Crystal  Space group  Case  observed  Method  Remark  Result
Al2 Cu1 Ir1  No. 123  (110) surface plane, 8.4 Å film  -  PBE  doubtful: it includes the strain energy of another functional's geometry  specific surface energy 1.30 J/m²
marcasite-type FeP2  Pnnm  neutral Fe vacancy, 24-atom cell, P-rich  -  PET-OMat-S (machine-learned potential)  -  formation energy E_f 1.97 eV
Ni1 Si1 V1  No. 216  -  -  AM05  -  electronic DOS in a window of about ±0.2 eV centered on the Fermi energy 1.351 states/eV per atom; ⟨vF⟩ 1.415 10⁵ m/s; spin polarization near the Fermi level 76.78 %; largest local magnetic moment (spin contribution) 0.727 Bohr magnetons
wurtzite CdTe  -  (10-10) surface plane, 7.9 Å film  CdTe (cubic, F-43m): electron affinity 4.28 eV  PBEsol  -  EA 3.88 eV
3R-MoSeS  No. 160  -  -  PBE+D3(BJ)  -  c44 25.27 GPa; highest phonon frequency at q = 0 for the cell used in the calculation 437.1 cm⁻¹; mixing enthalpy with respect to R3m MoS2 and R3m MoSe2 3.270 meV per atom
As2 Cr1 K1 S7  No. 5  Br incorporated on the S sublattice (Br_{S}) (site 1 of 4), 1 in 21  -  PBEsol  -  total magnetic moment per cell 8 Bohr magnetons; largest local magnetic moment (spin contribution) 2.606 Bohr magnetons
Ba2 Hf1 O5 S1 Zr1  No. 74  -  -  AM05  doubtful: it includes the strain energy of another functional's geometry  mixing enthalpy with respect to P4/mmm Ba2HfZrO6 and P4/mmm Ba2HfZrS6 56.27 meV per atom
K2PbPCl  Cmmm  (100) surface, 6.5 Å film  -  SCAN  doubtful: it includes the strain energy of another functional's geometry  specific surface energy 0.07 J/m²
Al1 As5 Ga4  No. 8  (11-20) surface plane, 4.0 Å film  -  LDA  doubtful: it includes the strain energy of another functional's geometry  specific surface energy 0.71 J/m²
fluorite CdF2  Fm-3m  -  band gap 8.0 eV (approximate value)  PBE+D3(BJ)  -  theoretical VBM–CBM gap 3.06 eV
Bi1 I6 Sb1  No. 149  2D form, 2 layers  -  r²SCAN+D3(BJ)  -  theoretical minimum direct band gap 2.440 eV
Hf1 Si4 Ti1  No. 22  (110) surface plane, 4.2 Å film  -  PBE  -  electronic DOS in a window of about ±0.2 eV centered on the Fermi energy 0.462 states/eV per atom
Ge1 Ni2 Si1  No. 4  (001) surface plane, 13.8 Å film  -  PBE  -  electronic DOS in a window of about ±0.2 eV centered on the Fermi energy 0.439 states/eV per atom
Ge3 Pd3 Pt1 Si1 Zr4  No. 6  -  -  PET-OMat-S (machine-learned potential)  -  volume 17.2 Å³ per atom
MgTiO3  C2/m  neutral O vacancy (3-fold site), 30-atom cell, from the pure elements  -  r2SCAN  -  formation energy E_f 6.63 eV
w-BN  P63mc  (10-10) surface, 8.9 Å film  BN (cubic, F-43m): electron affinity -0.3 eV  HSE06  -  EA 2.04 eV
MnVAlB2  C2/m  -  -  r2SCAN  -  volume 9.4 Å³ per atom
Ge1 Ti1 Y1  No. 129  (100) surface plane, 10.0 Å film  -  PBEsol  -  WF 3.64 eV
O8 Si1 Zr3  No. 215  Hf incorporated on the Si sublattice (Hf_{Si}), 1 in 4  -  PBEsol  -  unit cell dimension a 5.040 Å; mean distance between the dopant and its 4 nearest neighbours 1.978 Å; volumetric strain based on volume per atom 1.713 %
cubic CaF2  -  neutral F vacancy (V_{F}), 24-atom cell, Ca-rich  -  PBE+D2  doubtful: it includes the strain energy of another functional's geometry  formation energy E_f 0.73 eV
α-HAlO2  -  -  -  r2SCAN  -  theoretical VBM–CBM gap 6.83 eV
α-La3Al11  -  Zn incorporated on the Al sublattice (Zn_{Al}) (10-fold site), 9.09% Zn  -  r2SCAN  -  unit cell dimension a 4.421 Å; lattice parameter b 10.15 Å; length of lattice vector c 12.97 Å; mean distance between the dopant and its 10 nearest neighbours 2.917 Å; volumetric strain based on volume per atom -0.723 %
As2 Ga1 In4 P3  No. 8  neutral antisite P on the As sublattice (P_{As}) (site 2 of 2), 30-atom cell, from the pure elements  -  PBE  -  formation energy E_f -0.03 eV
C2 Si1 W1  No. 160  (11-20) surface plane, 9.3 Å film  -  PBE+rVV10L  -  electronic DOS in a window of about ±0.2 eV centered on the Fermi energy 0.402 states/eV per atom